Calculated properties

When aniline adsorbed on hydroxylated α-Al2O3(0001), with 5.1 terminal OH and 5.1 bridging OH per nm² (coverage 0.73 per nm², intact) is calculated with RPBE-D3//r²SCAN+rVV10 (remark: not checked against measurements; at best metastable, as a reacted form is lower in r2SCAN+rVV10; a bond of the surface opens), the adsorption energy (negative if bound) is -1.09 eV.
When Al(N(CH3)2)2I adsorbed on Al/Cu-terminated η2-CuAl(001) (axes b < c < a) is calculated with r²SCAN+rVV10//rev-vdW-DF2 (remark: the same calculation in rev-vdW-DF2 missed its lab check), the adsorption energy (negative if bound) is -3.40 eV and the formation energy (against Al(s), CH4(g), NH3(g), HI(g) and H2(g)) is -0.66 eV.
We ran r²SCAN+rVV10//rev-vdW-DF2 on Si2H6 adsorbed on Si-terminated IrSi(011) (axes b < a < c) precovered with 8.9 Cl per nm² (1.57 nm² cell) (remark: the same calculation in rev-vdW-DF2 missed its lab check on clean surfaces) and found that its adsorption energy (negative if bound) is -0.30 eV.
When Ni(EtCp)2 adsorbed on Ni/Si-terminated NiSi(111) precovered with 3.9 I per nm² (slab area 1.54 × 10⁻¹⁴ cm² per cell) is calculated with r²SCAN+rVV10//rev-vdW-DF2 (remark: the same calculation in rev-vdW-DF2 missed its lab check on clean surfaces), the adsorption energy (negative if bound) is -1.62 eV and the change in adsorption energy from the clean surface (positive if weaker) is 0.41 eV.
We ran rev-vdW-DF2 on Ru(CH2CHCHCH2)(PhEt) adsorbed on Ru(0001) precovered with 7.5 O per nm² (1.59 nm² cell, PhEt: ethylbenzene) (remark: this method missed its lab check on clean surfaces; an adsorbate's ring lies on the surface, and has nearly left its metal; an adsorbed state may be short-lived) and found that its adsorption energy (negative if bound) is -2.43 eV.
When ZnEt2 adsorbed on AlN(0001), with OH on three in four of the top Al atoms and H2O on the rest (coverage 1.00 × 10¹⁴ cm⁻², molecular state) is calculated with ωB97M-V//r²SCAN+rVV10 (remark: not checked against measurements; the slab has an unscreened polarization field; the surface is metastable, as it has a lower form), the adsorption energy (negative if bound) is -0.72 eV.
When SiH2(NHtBu)2 adsorbed on bare rutile TiO2(110) (coverage 0.65 per nm², intact) is calculated with RPBE-D3//r²SCAN+rVV10 (remark: not checked against measurements; depends on the slab's thickness; at best metastable, as a reacted form is lower in r2SCAN+rVV10), the adsorption energy (negative if bound) is -1.83 eV.
When MoOF4* on B-precovered Mo(110), 23.2 B nm⁻² (slab area 1.12 × 10⁻¹⁴ cm² per cell) is calculated with r²SCAN+rVV10//rev-vdW-DF2 (remark: the same calculation in rev-vdW-DF2 missed its lab check on clean surfaces), the adsorption energy (negative if bound) is -0.78 eV.